Calculated properties

## interstitial H near the interface of amorphous HfO2 on amorphous InGaZn4O7, 2.7 Å into the amorphous HfO2 from interface 1, bonded to 1 O at charge +1, bonded to 1 Ga + 1 Zn at charge -1
r²SCAN results
remark: one site in one model; shallow levels aren't counted
stable defect charge from VBM to CBM of amorphous InGaZn₄O₇: 1 e